interstitial oxygen near the interface between amorphous Al₂O₃ and the underlying amorphous InGaZn₄O₇ (site in a-Al₂O₃ at 0.1 Å from interface no. 1, bound to 2 O in the +2 state and to 2 Al plus 3 Zn in the -2 state) was studied in r²SCAN (remark: one site in one model; shallow levels aren't counted; includes a wider rearrangement of the stack; the defect moves or rebonds away from this site), where its thermodynamically stable charge state with E_F at the valence band maximum of amorphous InGaZn₄O₇ equals 0.00 e and its defect charge state with the Fermi level at the conduction band edge of amorphous InGaZn₄O₇ equals -2 e.